Simulation summary

scalar-relativistic MP2 predicts that a free pair of neutral boron and nickel atoms (lowest electronic state found, head-on collision, by centre-of-mass energy) (remark: not checked against measurements; far from CCSD(T), as second order isn't enough) has a distance of closest approach (at 1 eV) of 1.198 Å, a distance of closest approach (at 3 eV) of 1.139 Å and a distance of closest approach (at 10 eV) of 1.022 Å.
scalar-relativistic ωB97M-V gives a free pair of neutral hydrogen and cadmium atoms (lowest electronic state found, head-on collision, by centre-of-mass energy) (remark: not checked against measurements) a distance of closest approach (at 1000 eV) of 0.197 Å and a distance of closest approach (at 3000 eV) of 0.1056 Å.
scalar-relativistic CCSD(T) predicts that a free pair of neutral boron and strontium atoms (lowest electronic state found, head-on collision, by centre-of-mass energy) (remark: not checked against measurements) has a distance of closest approach (at 1 eV) of 1.970 Å, a distance of closest approach (at 3 eV) of 1.759 Å, a distance of closest approach (at 10 eV) of 1.384 Å, a distance of closest approach (at 30 eV) of 1.093 Å, a distance of closest approach (at 100 eV) of 0.818 Å and a distance of closest approach (at 300 eV) of 0.576 Å.
scalar-relativistic ωB97M-V predicts that a free pair of neutral rhodium and cesium atoms (lowest electronic state found, head-on collision, by centre-of-mass energy) (remark: not checked against measurements) has a distance of closest approach (at 1000 eV) of 0.721 Å and a distance of closest approach (at 3000 eV) of 0.521 Å.
scalar-relativistic MP2 gives an isolated pair of neutral Na and Cu atoms (lowest electronic state found, head-on collision, by centre-of-mass energy) (remark: not checked against measurements) a distance of closest approach (at 1 eV) of 1.737 Å, a distance of closest approach (at 3 eV) of 1.580 Å, a distance of closest approach (at 10 eV) of 1.334 Å, a distance of closest approach (at 100 eV) of 0.861 Å, a distance of closest approach (at 300 eV) of 0.635 Å and a distance of closest approach (at 1000 eV) of 0.4264 Å.
scalar-relativistic ωB97M-V gives an isolated pair of neutral Li and Ir atoms (lowest electronic state found, head-on collision, by centre-of-mass energy) (remark: not checked against measurements; lacks spin-orbit coupling, which matters here) a distance of closest approach (at 1 eV) of 1.564 Å, a distance of closest approach (at 3 eV) of 1.426 Å, a distance of closest approach (at 10 eV) of 1.197 Å, a distance of closest approach (at 30 eV) of 0.971 Å and a distance of closest approach (at 100 eV) of 0.736 Å.
scalar-relativistic MP2 predicts that an isolated pair of neutral Ni and Bi atoms (lowest electronic state found, head-on collision, by centre-of-mass energy) (remark: not checked against measurements; lacks spin-orbit coupling, which matters here; far from CCSD(T), as second order isn't enough) has a distance of closest approach (at 1 eV) of 1.766 Å, a distance of closest approach (at 3 eV) of 1.699 Å and a distance of closest approach (at 10 eV) of 1.587 Å.
scalar-relativistic MP2 gives a free pair of neutral sodium and technetium atoms (lowest electronic state found, head-on collision, by centre-of-mass energy) (remark: not checked against measurements) a distance of closest approach (at 10 eV) of 1.534 Å, a distance of closest approach (at 30 eV) of 1.253 Å, a distance of closest approach (at 100 eV) of 0.956 Å, a distance of closest approach (at 1000 eV) of 0.4907 Å and a distance of closest approach (at 3000 eV) of 0.322 Å.